Calculated properties

Within optB88-vdW on rev-vdW-DF2 geometries, an ordered monolayer of the phosphonic acid C11H25O3P (R-PO(OH)2 → RPO3H* + H*, R = undecyl, H* on a surface anion) on bare (-111) surface of the monoclinic polymorph of HfO2 (remark: this kind of calculation missed its lab check; at one density or more, a proton has passed between the heads, so the equation gives their average form; at one density or more, protons moved, so the layer isn't quite the equation's product) is found to have a packing density with the lowest energy per molecule (out of 2.29 and 4.58) of 2.29 molecules/nm².